First-principles data

A complex of a substitutional P impurity at the Si site and a Si vacancy in 3C-silicon carbide (3C polytype, charge -1, spin 1, about Cs symmetry, nucleus: C with 3 Si at 1.82 to 1.83 Å, with the most spin, mean of 2 alike) was studied in r2SCAN on HSE06 geometries, where its atomic spin population (Voronoi partitioning) equals 0.543 electrons.
Within DD-PBE0 on HSE06 geometries, Pt on Zr's site in monoclinic ZrO2 (P21/c) (charge +1, spin 1/2, about C1 symmetry, nucleus: Pt with 6 O at 1.93 to 2.10 Å, part of the defect, 1.93 Å from the atom with the most spin) is found to have an atomic spin population (Voronoi partitioning) of 0.294 electrons.
A substitutional Ir impurity at the Hf site in monoclinic hafnia (P2_1/c, no. 14) (charge +2, spin 3/2, about C1 symmetry, nucleus: Hf with 7 O at 2.02 to 2.40 Å, 3.39 Å from the atom with the most spin) was studied in r2SCAN on HSE06 geometries (remark: the ground state is unsure), where its atomic spin population (Voronoi partitioning) equals 0.004 electrons.
A complex of a substitutional Mg impurity at the Ga site and an As vacancy in zinc-blende gallium(III) arsenide (charge +1, spin 1/2, about C3v symmetry, nucleus: Ga with 3 As at 2.42 to 2.43 Å, with the most spin, mean of 3 alike) was studied in r2SCAN on HSE06 geometries (remark: this charge is never the stable one; not fully relaxed), where its atomic spin population (Voronoi partitioning) equals 0.179 electrons.
A complex of a substitutional In atom and a substitutional S atom in diamond cubic silicon (Fd-3m, no. 227) (charge 0, spin 1/2, about C3v symmetry, nucleus: Si with 3 Si at 2.34 to 2.35 Å and 1 S at 2.39 Å, with the most spin, mean of 3 alike) was studied in HSE06 (remark: probably depends on the cell's size), where its atomic spin population (Voronoi partitioning) equals 0.118 electrons, its atomic s spin population ρs (PAW sphere) equals 0.005 electrons, its Np↑ − Np↓ in the atom's PAW sphere equals 0.038 electrons and its d-orbital spin population in the atom's PAW sphere equals 0.001 electrons.